Computed values

orthorhombic Cs2Ni3P2I2 (Fmm2, #42), 1 GPa by GGA-PBEsol → reciprocal of the direction-averaged inverse hole effective mass 3.685 m0
monoclinic ordered CuIn0.5Al0.5O2 (C2/m, #12), -1% (001) biaxial strain by r²SCAN (remark: doubtful) → reciprocal of the direction-averaged inverse hole effective mass 2.985 m0
monoclinic TiSiO4 (titanium orthosilicate) (C2, #5) by GGA-PBE → reciprocal of the direction-averaged inverse hole effective mass 1.587 m0
orthorhombic ordered CsPbCl1.5Br1.5 (Pmmm, #47) by GGA-PBEsol → reciprocal of the direction-averaged inverse hole effective mass 0.156 m0, energy relative to the P-4m2 ordering -6.670 meV/atom
rhombohedral Zn2HfSnO6 (R3, #146) by optB88-vdW (remark: doubtful) → reciprocal of the direction-averaged inverse hole effective mass 4.325 m0
Al5P2As3 (R3m) by GGA-PBEsol → reciprocal of the direction-averaged inverse hole effective mass 0.285 m0, G_Hill 41.87 GPa, modulus of elasticity (Hill average) 106.5 GPa, elastic stiffness c11 141.9 GPa, elastic stiffness c12 50.14 GPa
trigonal ZrGeSi2O8 (P3m1, #156) by revTPSS → reciprocal of the direction-averaged inverse hole effective mass 1.800 m0
monoclinic ordered MgSe0.4Te0.6 (Cm, #8) by GGA-PBE → reciprocal of the direction-averaged inverse hole effective mass 0.704 m0